Calculated properties

1. adsorbate-free W (110) facet, surface W atom (bonded to H and 10 W, and to Br of the adsorbate; 0.1 Å above the adsorbate-free surface's top heavy atom) beside reacted HBr (split into Br (on W) and H (on W)), adsorbed at an areal density of 0.88/nm²: r2SCAN+rVV10 (remark: other products may be lower) bond distance R(W–H) 2.05 Å, lower end of the W–W bond-length range 2.69 Å, longest W-W bond distance 3.20 Å, W–Br bond length to the adsorbate 2.65 Å